r2SCAN+rVV10 predicts that Y-doped, O-deficient tetragonal Hf0.5Zr0.5O2 (P42/nmc) with Y on 6.25% of cation sites and compensating vacancies on 1.56% of O sites (+2% biaxial strain relative to the polar phase's (111) plane, lowest-energy orientation for this phase, one Hf15Zr15Y2O63 SQS cell) (remark: not checked against measurements; the tetragonal cell is distorted, and is tetragonal only on average) has a shortest axis of the pseudocubic unit cell of 5.106 angstrom, an intermediate axis length of the pseudocubic unit cell of 5.128 angstrom and a pseudocubic long-axis length of 5.225 angstrom.
HSE06 hybrid DFT gives monoclinic (P21/c) HfO2 with Zr on 75% of cation sites, the dopants filling adjacent cation planes in turn, normal to the polar phase's b axis (σ = 0, Zr24Hf8O64 supercell) a shortest axis of the pseudocubic unit cell of 5.144 angstrom, an intermediate axis length of the pseudocubic unit cell of 5.191 angstrom and a pseudocubic long-axis length of 5.318 angstrom.
DFT (PBEsol) predicts that antipolar orthorhombic (Pbca) Hf0.5Zr0.5O2 with Sr on 6.25% of the cation sites and compensating vacancies on 3.12% of the O sites (stress-free, one quasi-random Hf15Zr15Sr2O62 cell) (remark: not checked against measurements) has a shortest axis of the pseudocubic unit cell of 5.010 angstrom, an intermediate axis length of the pseudocubic unit cell of 5.108 angstrom and a pseudocubic long-axis length of 5.261 angstrom.
HSE06 hybrid DFT gives monoclinic (P21/c) HfO2 where Al occupies 12.5% of the cation sites and F occupies 6.25% of the anion sites (fully relaxed, single Hf28Al4O60F4 SQS) (remark: not checked against measurements) a shortest axis of the pseudocubic unit cell of 5.082 angstrom, an intermediate axis length of the pseudocubic unit cell of 5.096 angstrom and a pseudocubic long-axis length of 5.331 angstrom.
r2SCAN meta-GGA gives monoclinic (P21/c) Hf0.5Zr0.5O2 with Yb on 12.5% of the cation sites and compensating vacancies on 3.12% of the O sites (stress-free, one quasi-random Hf14Zr14Yb4O62 cell) (remark: not checked against measurements) a shortest axis of the pseudocubic unit cell of 5.185 angstrom, an intermediate axis length of the pseudocubic unit cell of 5.208 angstrom and a pseudocubic long-axis length of 5.344 angstrom.
DFT (PBEsol) predicts that Ca-doped, O-deficient tetragonal ZrO2 (P42/nmc) with Ca on 3.12% of cation sites and compensating vacancies on 1.56% of O sites (-3% biaxial strain relative to the polar phase's (111) plane, lowest-energy orientation for this phase, one Zr31CaO63 SQS cell) (remark: not checked against measurements; the tetragonal cell is distorted, and is tetragonal only on average) has a shortest axis of the pseudocubic unit cell of 5.110 angstrom, an intermediate axis length of the pseudocubic unit cell of 5.134 angstrom and a pseudocubic long-axis length of 5.259 angstrom.
DFT-LDA gives orthorhombic antipolar Hf0.5Zr0.5O2 (space group No. 61, Pbca) containing lanthanum on 6.25% of its cation sites and charge-balancing oxygen vacancies on 1.56% of its O sites (+3% biaxial strain relative to the polar phase's (001) plane, lowest-energy orientation for this phase, one Hf15Zr15La2O63 SQS cell) (remark: not checked against measurements) a shortest axis of the pseudocubic unit cell of 4.873 angstrom, an intermediate axis length of the pseudocubic unit cell of 5.173 angstrom and a pseudocubic long-axis length of 5.382 angstrom.
r2SCAN meta-GGA predicts that antipolar orthorhombic (Pbca) ZrO2 (clamped to the polar phase's (111) plane at 0% biaxial strain, in its own lowest orientation) (remark: not checked against measurements) has a shortest axis of the pseudocubic unit cell of 5.055 angstrom, an intermediate axis length of the pseudocubic unit cell of 5.099 angstrom and a pseudocubic long-axis length of 5.276 angstrom.
DFT-LDA gives t-phase ZrO2 (space group P42/nmc) with 6.25 cation% Sc and 6.25 cation% Nb (fully relaxed, single Zr28Sc2Nb2O64 SQS) (remark: not checked against measurements) a shortest axis of the pseudocubic unit cell of 5.019 angstrom, an intermediate axis length of the pseudocubic unit cell of 5.026 angstrom and a pseudocubic long-axis length of 5.108 angstrom.
r2SCAN+rVV10 gives Y,Ce-codoped t-ZrO2 (P42/nmc) with 6.25% Y and 3.12% Ce on the cation sublattice and 1.56% of O sites vacant for charge compensation (fully relaxed, single Zr29Y2CeO63 SQS) a shortest axis of the pseudocubic unit cell of 5.112 angstrom, an intermediate axis length of the pseudocubic unit cell of 5.120 angstrom and a pseudocubic long-axis length of 5.182 angstrom.
r2SCAN meta-GGA predicts that antipolar orthorhombic (Pbca) Hf0.5Zr0.5O2 with Pb on 3.12% of the cation sites and compensating vacancies on 1.56% of the O sites (stress-free, one quasi-random Zr16Hf15PbO63 cell) (remark: not checked against measurements) has a shortest axis of the pseudocubic unit cell of 5.023 angstrom, an intermediate axis length of the pseudocubic unit cell of 5.103 angstrom and a pseudocubic long-axis length of 5.266 angstrom.
DFT (PBEsol) gives gallium and tantalum co-doped ZrO2, monoclinic P21/c polymorph, 6.25% and 6.25% of cation sites respectively (fully relaxed, single Zr28Ga2Ta2O64 SQS) (remark: not checked against measurements) a shortest axis of the pseudocubic unit cell of 5.105 angstrom, an intermediate axis length of the pseudocubic unit cell of 5.168 angstrom and a pseudocubic long-axis length of 5.299 angstrom.
DFT-LDA gives Ba-doped m-Hf0.75Zr0.25O2 (P21/c), 3.12 cat% Ba, with 1.56% compensating O vacancies (fully relaxed, single Hf23Zr8BaO63 SQS) (remark: not checked against measurements) a shortest axis of the pseudocubic unit cell of 5.058 angstrom, an intermediate axis length of the pseudocubic unit cell of 5.177 angstrom and a pseudocubic long-axis length of 5.227 angstrom.
DFT-LDA gives Y,Ti-codoped t-Hf0.5Zr0.5O2 (P42/nmc) with 6.25% Y and 3.12% Ti on the cation sublattice and 1.56% of O sites vacant for charge compensation (fully relaxed, single Zr15Hf14Y2TiO63 SQS) (remark: not checked against measurements) a shortest axis of the pseudocubic unit cell of 5.033 angstrom, an intermediate axis length of the pseudocubic unit cell of 5.034 angstrom and a pseudocubic long-axis length of 5.084 angstrom.
r2SCAN+rVV10 predicts that co-substituted antipolar Pbca-ZrO2 with Sc at a cation fraction of 6.25% and F at an anion fraction of 3.12% (fully relaxed, single Zr30Sc2O62F2 SQS) (remark: not checked against measurements) has a shortest axis of the pseudocubic unit cell of 5.030 angstrom, an intermediate axis length of the pseudocubic unit cell of 5.088 angstrom and a pseudocubic long-axis length of 5.255 angstrom.
r2SCAN meta-GGA gives monoclinic (P21/c) HfO2 where Sc occupies 12.5% of the cation sites and F occupies 6.25% of the anion sites (fully relaxed, single Hf28Sc4O60F4 SQS) (remark: not checked against measurements) a shortest axis of the pseudocubic unit cell of 5.125 angstrom, an intermediate axis length of the pseudocubic unit cell of 5.167 angstrom and a pseudocubic long-axis length of 5.301 angstrom.
DFT-LDA predicts that Ge-doped tetragonal Hf0.5Zr0.5O2 (P42/nmc) with 6.25% of the cation sites substituted (fully relaxed, single Hf15Zr15Ge2O64 SQS) (remark: not checked against measurements) has a shortest axis of the pseudocubic unit cell of 5.006 angstrom, an intermediate axis length of the pseudocubic unit cell of 5.018 angstrom and a pseudocubic long-axis length of 5.103 angstrom.
HSE06 hybrid DFT predicts that tetragonal (P42/nmc) HfO2 with Zr on 25% of the cation sites, with the dopants filling adjacent cation planes in turn, normal to the polar phase's a axis (stress-free, Hf24Zr8O64 cell) has a shortest axis of the pseudocubic unit cell of 5.062 angstrom, an intermediate axis length of the pseudocubic unit cell of 5.062 angstrom and a pseudocubic long-axis length of 5.190 angstrom.
DFT-LDA predicts that antipolar orthorhombic (Pbca) Hf0.5Zr0.5O2 with Ge on 6.25% of the cation sites (clamped to the polar phase's (001) plane at +2% biaxial strain, in its own lowest orientation, one quasi-random Hf15Zr15Ge2O64 cell) (remark: not checked against measurements) has a shortest axis of the pseudocubic unit cell of 4.866 angstrom, an intermediate axis length of the pseudocubic unit cell of 5.076 angstrom and a pseudocubic long-axis length of 5.318 angstrom.
r2SCAN meta-GGA predicts that Pbca ZrO2 with 12.5% Ta on the cation sublattice and 3.12% of the cation sites left vacant for charge compensation (fully relaxed, single Zr27Ta4O64 SQS) (remark: not checked against measurements) has a shortest axis of the pseudocubic unit cell of 5.017 angstrom, an intermediate axis length of the pseudocubic unit cell of 5.085 angstrom and a pseudocubic long-axis length of 5.248 angstrom.
r2SCAN+rVV10 gives co-substituted antipolar Pbca-ZrO2 with Nb at a cation fraction of 3.12% and N at an anion fraction of 1.56% (fully relaxed, single Zr31NbO63N SQS) (remark: not checked against measurements) a shortest axis of the pseudocubic unit cell of 5.027 angstrom, an intermediate axis length of the pseudocubic unit cell of 5.080 angstrom and a pseudocubic long-axis length of 5.259 angstrom.
DFT (PBEsol) predicts that Si-doped tetragonal HfO2 (P42/nmc) with 6.25% of the cation sites substituted (-2% biaxial strain relative to the polar phase's (111) plane, lowest-energy orientation for this phase, one Hf30Si2O64 SQS cell) (remark: not checked against measurements; the tetragonal cell is distorted, and is tetragonal only on average) has a shortest axis of the pseudocubic unit cell of 5.033 angstrom, an intermediate axis length of the pseudocubic unit cell of 5.083 angstrom and a pseudocubic long-axis length of 5.214 angstrom.
r2SCAN+rVV10 predicts that antipolar orthorhombic (Pbca) ZrO2 with Sc on 18.8% of the cation sites and compensating vacancies on 4.69% of the O sites (stress-free, one quasi-random Zr26Sc6O61 cell) (remark: not checked against measurements) has a shortest axis of the pseudocubic unit cell of 5.062 angstrom, an intermediate axis length of the pseudocubic unit cell of 5.096 angstrom and a pseudocubic long-axis length of 5.175 angstrom.
r2SCAN+rVV10 gives tetragonal (P42/nmc) ZrO2 with Pr on 6.25% of the cation sites and compensating vacancies on 1.56% of the O sites (stress-free, one quasi-random Zr30Pr2O63 cell) (remark: not checked against measurements) a shortest axis of the pseudocubic unit cell of 5.114 angstrom, an intermediate axis length of the pseudocubic unit cell of 5.117 angstrom and a pseudocubic long-axis length of 5.216 angstrom.